Rb₃AgTe in P6₃/m; SOGGA (remark: doubtful); average DOS within approximately ±0.2 eV of the Fermi level 0.431 states/eV per atom
HfNb₂Mo in Immm; LDA; average DOS within approximately ±0.2 eV of the Fermi level 1.130 states/eV per atom; average electron speed at the Fermi level 4.137 10⁵ m/s
BaPd2Sb in R-3m; revTPSS; average DOS within approximately ±0.2 eV of the Fermi level 0.502 states/eV per atom; average electron speed at the Fermi level 5.276 10⁵ m/s
Ru₅Ni in P6̄m2, with the lattice vectors of Ru₅Pt; rev-vdW-DF2; average DOS within approximately ±0.2 eV of the Fermi level 1.090 states/eV per atom
YScSn in P4/nmm; vdW-DF-cx; average DOS within approximately ±0.2 eV of the Fermi level 0.976 states/eV per atom
TiRuAuPt in Pmmm; AM05; average DOS within approximately ±0.2 eV of the Fermi level 0.669 states/eV per atom; average electron speed at the Fermi level 3.342 10⁵ m/s
ordered TiSe₀.₅S₀.₅ in Imma, with the lattice vectors of Zr₂SeS; BEEF-vdW (remark: doubtful); average DOS within approximately ±0.2 eV of the Fermi level 1.039 states/eV per atom
ScMnPt₂ in I4/mmm; PBEsol; average DOS within approximately ±0.2 eV of the Fermi level 0.496 states/eV per atom; average electron speed at the Fermi level 4.344 10⁵ m/s; spin polarisation near the Fermi level -46.21 %; Hill shear modulus 74.93 GPa; VRH-averaged elastic modulus E 196.2 GPa; elastic tensor component C11 232.3 GPa
AlCu in Cmcm, with the lattice vectors of SnCu; mBEEF; average DOS within approximately ±0.2 eV of the Fermi level 0.419 states/eV per atom; average electron speed at the Fermi level 10.41 10⁵ m/s
Hf3TiCN3 in Amm2; HISS+SOC; average DOS within approximately ±0.2 eV of the Fermi level 0.252 states/eV per atom
PtPdAgIn in Pmmm; vdW-DF2; average DOS within approximately ±0.2 eV of the Fermi level 0.237 states/eV per atom; average electron speed at the Fermi level 5.412 10⁵ m/s
ZnAg in R3̄m; HSE06; average DOS within approximately ±0.2 eV of the Fermi level 0.239 states/eV per atom; average electron speed at the Fermi level 13.76 10⁵ m/s
CSi₃ in P6̄m2, biaxial ε∥ = +1.5%, (0001) plane; SCAN+rVV10; average DOS within approximately ±0.2 eV of the Fermi level 0.114 states/eV per atom; strain-induced change in total energy 5.483 meV atom⁻¹; mean in-plane stress (negative in compression) 4.043 GPa
ordered TaSi₀.₇₅Ge₀.₂₅ in C2/m; LDA; average DOS within approximately ±0.2 eV of the Fermi level 0.397 states/eV per atom
TiZn₂Si in P4/mmm, biaxial ε∥ = -1%, (001) plane; rSCAN; average DOS within approximately ±0.2 eV of the Fermi level 0.285 states/eV per atom; average electron speed at the Fermi level 6.505 10⁵ m/s; strain-induced change in total energy 2.773 meV atom⁻¹; mean in-plane stress (negative in compression) -2.958 GPa
ZrTiSnTe₆ in P3m1; vdW-DF3-opt1; average DOS within approximately ±0.2 eV of the Fermi level 0.434 states/eV per atom